Simulation summary

Calculations on Rh₆Hf₅Mg (Immm) with r2SCAN meta-GGA yield a DOS at the Fermi level (SOC included) of 0.60 per eV per atom and an E_coh (SOC) of 6.18 eV/atom.
With r2SCAN meta-GGA, we obtain for NiCrB (C2/m) a volume-normalised absorption cross-section of a small spherical particle in water over 400–700 nm of 12 μm²/μm³ and a volume-normalised absorption cross-section of a small spherical particle in water over 700–1350 nm of 3.3 μm²/μm³.
Calculations on Au₄Sr₃ (R3̄) with r2SCAN meta-GGA yield an average volume per atom of 26.9 Å3/atom.
Calculations on Ru₂Si (C2/m) with r2SCAN meta-GGA yield a stiffness coefficient c11 of 468 GPa, a stiffness coefficient c12 of 171 GPa, a stiffness coefficient c13 of 213 GPa, a stiffness coefficient c22 of 448 GPa, a stiffness coefficient c23 of 188 GPa and a stiffness coefficient c33 of 530 GPa.
Calculations on Mn₂BiCsBr₈ (R32) with HSE06 hybrid DFT yield a maximum absolute site-projected moment within Mn spheres of 4.36 μB.
Calculations on MnNiDy₂O₆ (P2₁/c) with HSE06 hybrid DFT (remark: 4f moments left out) yield a maximum absolute site-projected moment within Mn spheres of 2.70 μB and a maximum absolute site-projected moment within Ni spheres of 1.67 μB.
With r²SCAN+rVV10 shifted to the HSE06 gap, we obtain for yttrium nitrate (Y(NO₃)₃) (P2₁/c) a zero-frequency electronic refractive index of 1.69, a clamped-ion dielectric permittivity ε(∞) of 2.87, a refractive index at a wavelength of 589 nm of 1.72, a long-wavelength birefringence of 0.125, a birefringence at 589 nm of 0.133 and an Abbe coefficient of 38.
Calculations on Ta₄SrS₈ (P1̄) with HSE06 hybrid DFT yield a theoretical fundamental gap including spin–orbit effects of 0.00 eV.
With r2SCAN meta-GGA, we obtain for AgAlSe₂O₈ (C2/m) a bulk modulus B0 of 52 GPa.
With r²SCAN+U, we obtain for UTlNa₂Cl₆ (R3) a net magnetization of 0.30 μB per atom.
With r2SCAN meta-GGA, we obtain for Pt₂Pd₅Ta (Pbam) a PDOS(EF) of tantalum 5d orbitals per eV per atom of Ta of 0.50, a PDOS(EF) of palladium 4d orbitals per eV per atom of Pd of 0.53 and a PDOS(EF) of platinum 5d orbitals per eV per atom of Pt of 0.67.
Calculations on TiSeS (P21/m) with r²SCAN+rVV10 yield a (ρλ)_max (worst transport axis) of 737 ×10⁻¹⁶ Ω m².